Calculated properties

HISS predicts that an N-vacancy–2H complex near the interface of a Si₃N₄ overlayer on Si(001) (3.7 Å from interface 1 on the amorphous Si₃N₄ side) (remark: one site in one model; not checked against measurements) has a binding energy (positive if bound) relative to 2 free H atoms (charge 0 before and after) of 4.25 eV.
DFT-r2SCAN gives a free-standing 0.59 nm diameter [100] nanowire of Nb₃Al (space group Pm3̄n) (wire stoichiometry Al₂Nb₆, 8 atoms in the 1D unit cell, temperature 300 K, axial current flow) (remark: not checked against measurements; magnetic here, unlike the bulk, perhaps spuriously; functionals differ widely on its moments; another spin state competes) a ballistic conductance of 2.99 G₀, a ballistic conductance per cross-sectional area of 0.854 ×10¹⁵ S/m², a ratio to the bulk's ballistic conductance per area of 0.886, a ratio to the bulk's conductivity (at the same constant relaxation time) of 1.44 and a share of the ballistic conductance in the majority spin channel of 45 %.
r²SCAN+rVV10//rev-vdW-DF2 predicts that F adsorbed as a single atom on RhAl(110) with Al/Rh termination and 6.9 Al(CH₃) units per nm² preadsorbed (1.01 nm² of surface per periodic cell) (remark: the same calculation in rev-vdW-DF2 missed its lab check on clean surfaces; the surface itself rearranges; the layer rearranges into a higher form than its reference, and a lower one may exist) has an adsorption energy (negative if bound) of -4.27 eV and a change in adsorption energy from the clean surface (positive if weaker) of 0.29 eV.
DFT-r2SCAN gives an O atom (bonded to 1 In and 3 Zn; 3.56 Å from the defect) at an O vacancy (charge +2; the missing O was bonded to 1 In and 4 Zn; nearest metals Zn at 2.0 Å, Zn at 2.1 Å, Zn at 2.3 Å, In at 2.4 Å and Zn at 3.0 Å) in amorphous In-Zn-O with In:Zn = 1:3 (remark: such values missed their lab check; a learned potential made the glass; includes a lasting rearrangement of the glass) a quadrupole coupling C_Q of ¹⁷O of 2.91 MHz and a field-gradient asymmetry η of 0.55.
r²SCAN+rVV10//rev-vdW-DF2 predicts that the reaction Al(CH3)2(Cp)* → Al(CH3)(Cp)* + CH3* on Al-terminated NiAl(100) (remark: the same calculation in rev-vdW-DF2 missed its lab check; an adsorbate's ring lies on the surface, and has nearly left its metal) has an activation barrier from the adsorbed reactant of 0.51 eV.
r²SCAN+rVV10 predicts that BN (space group P6₃/mmc) (layered hexagonal structure, (101̄0)[1̄21̄0] shear, other stresses relaxed) (remark: past the first instability in r2SCAN+rVV10) has a strain energy (at 3.5% shear strain) of 12.3 meV/atom, a strain energy (at 7% shear strain) of 48.9 meV/atom, a strain energy (at 10.5% shear strain) of 109.3 meV/atom, a strain energy (at 14% shear strain) of 192.5 meV/atom, a strain energy (at 17.5% shear strain) of 297.0 meV/atom and a strain energy (at 21% shear strain) of 421.1 meV/atom.
PBEsol ΔSCF on r²SCAN+rVV10 geometries predicts that a C atom (bonded to 2 O and C) of intact adsorbed EtCOOH on OH-terminated anatase TiO₂(001) (4.7 terminal OH nm⁻²) (θ = 0.78 nm⁻²) (remark: not checked against measurements; the real surface's full reconstruction is left out; less sure, as electrons probably drifted into a level that the hole pulls down) has a core-level C 1s binding-energy shift (relative to C bonded to 2 O and C in gaseous EtCOOH) of -0.43 eV.
DFT-r2SCAN predicts that an O atom (bonded to 1 In and 3 Zn; 3.83 Å from the defect) at interstitial H (charge +1; as a hydroxyl; nearest metals Zn at 2.3 Å, Ga at 2.6 Å, Ga at 2.7 Å, In at 2.9 Å and Zn at 2.9 Å) in amorphous InGaZnO_x (In/Ga/Zn molar ratio 1/1/4) (remark: not checked against measurements; a learned potential made the glass; without the cell's charged background, about 0.2 eV higher per unit of positive charge; with the core hole its sign may differ) has an initial-state O 1s binding-energy shift (relative to its element's mean in the defect-free film) of -0.05 eV and an initial-state O 1s binding-energy shift (relative to the same atom without the defect) of 0.04 eV.